DFT results

DFT (r2SCAN) gives YCu4Zn [F-43m] a real permittivity ε′ at 633 nm of -13 and a dielectric loss factor ε″ at 633 nm wavelength of 30.
DFT (r2SCAN) gives intermetallic TiMo2Sn [Ama2] a real permittivity ε′ at 633 nm of 5.4 and a dielectric loss factor ε″ at 633 nm wavelength of 30.
DFT (r2SCAN) gives intermetallic Ni8Al2Sn [C2/m] a real permittivity ε′ at 633 nm of -8.0 and a dielectric loss factor ε″ at 633 nm wavelength of 17.
DFT (r2SCAN) gives Ba2Zn3InAl4 [P-4m2] a real permittivity ε′ at 633 nm of -1.4 and a dielectric loss factor ε″ at 633 nm wavelength of 24.